We ran r2SCAN meta-GGA on tetragonal Ta$_{4}$Ru$_{5}$Al (space group P4/mmm) and found that its n(Ta 5d) per atom summed over filled states is 3.7, its Ta 5d-band center vs. E$_{F}$ (occupied states) is -3.60 eV, its n(Ru 4d) per atom summed over filled states is 7.3, its Ru 4d-band center vs. E$_{F}$ (occupied states) is -3.43 eV, its n(Al 3p) per atom summed over filled states is 2.2 and its Al 3p-band center vs. E$_{F}$ (occupied states) is -4.21 eV.

When monoclinic CsAg(SeO$_{4}$)$_{2}$ (space group C2/m) is calculated with r2SCAN meta-GGA, the n(O 2p) per atom summed over filled states is 4.8 and the O 2p-band center vs. VBM (occupied states) is -2.15 eV.

When monoclinic Sr$_{3}$Ag$_{8}$In$_{3}$ (space group C2/m) is calculated with r2SCAN meta-GGA, the n(Ag 4d) per atom summed over filled states is 9.9, the Ag 4d-band center vs. E$_{F}$ (occupied states) is -4.95 eV, the n(In 5s) per atom summed over filled states is 1.5, the In 5s-band center vs. E$_{F}$ (occupied states) is -5.55 eV, the n(In 5p) per atom summed over filled states is 2.7 and the In 5p-band center vs. E$_{F}$ (occupied states) is -2.20 eV.

When Rb2Ag2NpSe4 (space group C2/m) is calculated with r2SCAN+rVV10, the n(Rb 4p) per atom summed over filled states is 6.0, the Rb 4p-band center vs. VBM (occupied states) is -11.11 eV, the n(Ag 4d) per atom summed over filled states is 9.8, the Ag 4d-band center vs. VBM (occupied states) is -3.82 eV, the n(Np 6d) per atom summed over filled states is 2.3 and the n(Np 5f) per atom summed over filled states is 4.0.

When monoclinic SnNbO$_{4}$ (space group Cm) is calculated with r2SCAN meta-GGA, the n(Sn 5s) per atom summed over filled states is 1.2, the Sn 5s-band center vs. VBM (occupied states) is -4.91 eV, the n(Sn 5p) per atom summed over filled states is 0.9, the Sn 5p-band center vs. VBM (occupied states) is -4.75 eV, the n(Nb 4d) per atom summed over filled states is 2.5 and the Nb 4d-band center vs. VBM (occupied states) is -5.37 eV.

We ran r2SCAN meta-GGA on CaYb2O4 (space group Pnma) and found that its n(Yb 5d) per atom summed over filled states is 1.2, its Yb 5d-band center vs. VBM (occupied states) is -3.26 eV, its n(Yb 4f) per atom summed over filled states is 13.1, its Yb 4f-band center vs. VBM (occupied states) is -1.57 eV, its n(O 2p) per atom summed over filled states is 5.0 and its O 2p-band center vs. VBM (occupied states) is -2.61 eV.

When FrPu2Cl6 (space group C2/m) is calculated with r2SCAN+U, the n(Pu 6d) per atom summed over filled states is 1.2, the n(Pu 5f) per atom summed over filled states is 5.6, the Pu 5f-band center vs. VBM (occupied states) is -1.30 eV, the n(Cl 3p) per atom summed over filled states is 5.4 and the Cl 3p-band center vs. VBM (occupied states) is -5.06 eV.

When AlBa4Bi4 (space group P4_2/nmc) is calculated with r2SCAN+rVV10, the n(Ba 5p) per atom summed over filled states is 6.0, the Ba 5p-band center vs. E$_{F}$ (occupied states) is -13.41 eV, the n(Al 3p) per atom summed over filled states is 2.1, the n(Bi 6s) per atom summed over filled states is 1.8, the Bi 6s-band center vs. E$_{F}$ (occupied states) is -9.84 eV and the n(Bi 6p) per atom summed over filled states is 4.5.

When SrZr4(AsO4)6 (space group R-3) is calculated with r2SCAN meta-GGA, the n(Zr 4d) per atom summed over filled states is 1.7, the Zr 4d-band center vs. VBM (occupied states) is -3.07 eV, the n(As 4s) per atom summed over filled states is 0.5, the As 4s-band center vs. VBM (occupied states) is -8.02 eV, the n(As 4p) per atom summed over filled states is 1.1 and the As 4p-band center vs. VBM (occupied states) is -4.38 eV.

We ran r2SCAN meta-GGA on rhombohedral SrHf(BO$_{3}$)$_{2}$ (space group R-3) and found that its n(Hf 5d) per atom summed over filled states is 1.7, its Hf 5d-band center vs. VBM (occupied states) is -3.49 eV, its n(B 2p) per atom summed over filled states is 1.0, its B 2p-band center vs. VBM (occupied states) is -4.20 eV, its n(O 2p) per atom summed over filled states is 5.0 and its O 2p-band center vs. VBM (occupied states) is -2.49 eV.

When C12H11BrO4 (space group P-1) is calculated with r2SCAN+rVV10, the n(C 2p) per atom summed over filled states is 2.6, the C 2p-band center vs. VBM (occupied states) is -5.68 eV, the n(H 1s) per atom summed over filled states is 0.6, the H 1s-band center vs. VBM (occupied states) is -6.03 eV, the n(O 2p) per atom summed over filled states is 4.3 and the O 2p-band center vs. VBM (occupied states) is -4.94 eV.

We ran r2SCAN+rVV10 on monoclinic Y$_{4}$CuTe$_{2}$Se (space group P2/m) and found that its n(Y 4d) per atom summed over filled states is 2.2, its Y 4d-band center vs. E$_{F}$ (occupied states) is -2.58 eV, its n(Cu 3d) per atom summed over filled states is 9.6, its Cu 3d-band center vs. E$_{F}$ (occupied states) is -3.27 eV, its n(Te 5s) per atom summed over filled states is 1.6 and its Te 5s-band center vs. E$_{F}$ (occupied states) is -12.32 eV.